Computed values

DFT (r2SCAN) run on Heusler Co2MnGe, (210) face finished: work function = 4.15 eV
DFT (r2SCAN) run on Ta2GeC [P63/mmc, #194], (10-12) face finished: work function = 4.02 eV
r2SCAN+rVV10 run on Ge3AsTe4 [Imm2], (100) surface finished: work function = 4.46 eV
DFT (r2SCAN) run on WPt3 [R-3m, #166], (0001) face finished: work function = 5.74 eV
DFT-LDA run on ScTiPd2Sn2 [P-4m2, #115], (210) face finished: work function = 4.44 eV
DFT (r2SCAN) run on Zr3AlGe2Si3 [Cmcm, #63], (010) face finished: work function = 4.51 eV
DFT (r2SCAN) run on CoSn2 [I4/mcm], (312) surface finished: work function = 4.38 eV
DFT (r2SCAN) run on Pr3Sm2Ge3 [P63/mcm, #193], (0001) face finished: work function = 2.39 eV